single Ir adatom at a B-type step on Ir(111) with 50% Zn in the edge row, at every other site by r2SCAN+rVV10 (remark: this method missed its lab check on barriers; the adatom is metastable, as it's lower once it enters or rearranges the surface; the added element's arrangement is assumed) → exchange barrier for interlayer transport down the step, measured from the upper-edge site 0.484 eV, excess energy of the exchange-descent transition state over the terrace-diffusion transition state -0.121 eV